Computed values

Palladium substituting for platinum (Pd_Pt) in Al3CuNi3Pt in P4mm (on 1 of 4 sublattice sites) was studied in rev-vdW-DF2 (remark: doubtful: it includes the strain energy of another functional's geometry), where its ΔE_sub equals 0.1 eV.

A neutral vacant indium site (Va_In) in HInO2 in P213 (64-atom cell, chemical potentials of the pure elements) was studied in PBEsol (remark: doubtful: the cell isn't fully relaxed), where its formation energy equals 8.4 eV.

Au2PRbSe4 in I222 was studied in r²SCAN+SOC, where its calculated band gap equals 1.6 eV.

The (110) facet of L10 RhV (film 3.8 angstroms in thickness) was studied in HSE06, where its N(E) within ~0.2 eV of EF equals 0.884 states/eV per atom.

Within r²SCAN, the (001) facet of Au3GaSn in P21/m (film 8.6 angstroms in thickness) is found to have a work function of 4.4 eV.

HfRh3Ta2Zn6 in Cmm2 was studied in TM, where its calculated band gap equals 0.0 eV.

LaLuCu2O6 in R32 was studied in r²SCAN, where its D_calc equals 8.101 g cm⁻³, its mean NN distance equals 2.018 Å, its cell length a equals 5.448 Å, its length of lattice vector c equals 12.85 Å, its average distance d_avg from La to the 9 nearest atoms equals 2.603 Å and its average distance d_avg from Lu to the 9 nearest atoms equals 2.522 Å.

Neutral antisite tin on the selenium sublattice (Sn_Se) (site 2 of 4) in Pb4Se4SnTe in Cm (30-atom cell, chemical potentials of the pure elements) was studied in PBEsol, where its formation energy equals 2.5 eV.